First-principles data

A neutral Fe vacancy in Ta2RuFe3 intermetallic (P6_3/mmc) (36-atom supercell) was studied in HSE06, where its average DOS within approximately ±0.4 eV of the Fermi level equals 0.595 states/eV per atom, its spin polarization near the Fermi level equals 18.39 %, its total spin moment per cell equals 48.99 Bohr magnetons and its maximum atom-resolved spin moment equals 3.180 Bohr magnetons. Within r2SCAN+SOC, HfCuAl2 intermetallic (P4/mmm) is found to have an average DOS within approximately ±0.4 eV of the Fermi level of 0.348 states/eV per atom. A Li substitutional on Ag in Ta8Ag intermetallic (I4/mmm) (substituted fraction x = 1/5) was studied in HISS, where its average DOS within approximately ±0.4 eV of the Fermi level equals 0.679 states/eV per atom. Within WC, Zn substituting for Cu in AgCuO2 (P63/mmc) (1 in 8) (remark: doubtful: the run may have ended in a false, metastable or unconverged electronic or spin state) is found to have an average DOS within approximately ±0.4 eV of the Fermi level of 0.785 states/eV per atom, a spin polarization near the Fermi level of 0.41 %, a total spin moment per cell of 0.351 Bohr magnetons and a maximum atom-resolved spin moment of 0.052 Bohr magnetons. Within TM, a B substitutional on Si (site 1 of 2) in MoSi7C8 (I-4m2) (substituted fraction x = 1/14) is found to have an average DOS within approximately ±0.4 eV of the Fermi level of 0.125 states/eV per atom, a spin polarization near the Fermi level of 47.11 %, a total spin moment per cell of 2.97 Bohr magnetons and a maximum atom-resolved spin moment of 1.105 Bohr magnetons. Within r2SCAN+rVV10, Re substituting for Mn in Hf2CrMn3 (R-3m) (1 in 12) (remark: doubtful) is found to have an average DOS within approximately ±0.4 eV of the Fermi level of 0.667 states/eV per atom, a spin polarization near the Fermi level of 0.90 %, a total spin moment per cell of 13.45 Bohr magnetons and a maximum atom-resolved spin moment of 2.811 Bohr magnetons. Within r2SCAN+rVV10, a Fe substitutional on Mn (5-fold site) in manganese nitride (Mn3N2) (P4/mmm) (substituted fraction x = 1/24) is found to have an average DOS within approximately ±0.4 eV of the Fermi level of 0.330 states/eV per atom, a spin polarization near the Fermi level of 8.18 %, a total spin moment per cell of 0.551 Bohr magnetons and a maximum atom-resolved spin moment of 3.565 Bohr magnetons. Ti3Ta2NbRu6 intermetallic (P-3m1) was studied in PBEsol, where its average DOS within approximately ±0.4 eV of the Fermi level equals 1.065 states/eV per atom. A Bi substitutional on As (9-fold site) in strontium rhodium arsenide (SrRh6As4) (P-6m2) (substituted fraction x = 1/12) was studied in TM, where its average DOS within approximately ±0.4 eV of the Fermi level equals 0.496 states/eV per atom. nickel copper sulfide (NiCuS4) (C2/c) was studied in HSE06, where its average DOS within approximately ±0.4 eV of the Fermi level equals 0.341 states/eV per atom. An Al substitutional on Co (site 1 of 2) in cobalt nickel silicide (Co3NiSi8) (P4/mmm) (substituted fraction x = 1/12) was studied in LDA, where its average DOS within approximately ±0.4 eV of the Fermi level equals 0.236 states/eV per atom. A Sn substitutional on Ga in YPdGa2 intermetallic (Cmcm) (substituted fraction x = 1/16) was studied in r2SCAN, where its average DOS within approximately ±0.4 eV of the Fermi level equals 0.358 states/eV per atom. Within PBEsol, In3Sn intermetallic (I4/mmm) (remark: doubtful) is found to have an average DOS within approximately ±0.4 eV of the Fermi level of 0.396 states/eV per atom. Ag6GaAl intermetallic (P4/mmm) was studied in MS1, where its average DOS within approximately ±0.4 eV of the Fermi level equals 0.285 states/eV per atom. A Nb substitutional on Ti in titanium silicide (Ti3Si) (Pm-3n) (substituted fraction x = 1/24) was studied in MS-PBEl, where its average DOS within approximately ±0.4 eV of the Fermi level equals 1.332 states/eV per atom. A neutral Si vacancy in cobalt silicide (Co3Si) (Pm-3m) (32-atom supercell) was studied in TM, where its average DOS within approximately ±0.4 eV of the Fermi level equals 1.250 states/eV per atom, its spin polarization near the Fermi level equals -67.24 % and its maximum atom-resolved spin moment equals 1.430 Bohr magnetons. A neutral Pt vacancy (site 1 of 4) in Hf2Pt9Bi intermetallic (P4/mmm) (24-atom supercell) was studied in r2SCAN, where its average DOS within approximately ±0.4 eV of the Fermi level equals 0.407 states/eV per atom. Within vdW-DF2, a neutral Ba vacancy (site 1 of 2) in Ba6PtAu2Zn intermetallic (R3) (30-atom supercell) is found to have an average DOS within approximately ±0.4 eV of the Fermi level of 0.790 states/eV per atom. Within r2SCAN, neutral antisite La on the Zn sublattice in LaZnGa3 intermetallic (I4mm) (25-atom supercell) is found to have an average DOS within approximately ±0.4 eV of the Fermi level of 0.321 states/eV per atom. Within LDA, a B substitutional on C in zirconium titanium carbide (Zr2TiC) (P-6m2) (substituted fraction x = 1/8) (remark: doubtful: the average over energy may be far from the value at the Fermi level itself, and can even change the other way) is found to have an average DOS within approximately ±0.4 eV of the Fermi level of 0.885 states/eV per atom. Within rev-vdW-DF2, Bi substituting for Ge in LaRh6Ge3As (P-6m2) (1 in 9) is found to have an average DOS within approximately ±0.4 eV of the Fermi level of 0.427 states/eV per atom. Within HSE06, K substituting for La in LaIr3Pt2 (P6/mmm) (1 in 6) is found to have an average DOS within approximately ±0.4 eV of the Fermi level of 0.562 states/eV per atom. Within r2SCAN+rVV10, Bi substituting for Sn (6-fold site) in Sn4SbP2 (R-3m) (1 in 16) is found to have an average DOS within approximately ±0.4 eV of the Fermi level of 0.304 states/eV per atom. A La substitutional on Ca (next to 6 As and 6 Cu) in calcium copper nickel arsenide (Ca3Cu2Ni2As4) (P-3m1) (substituted fraction x = 1/9) was studied in HSE06, where its average DOS within approximately ±0.4 eV of the Fermi level equals 0.259 states/eV per atom.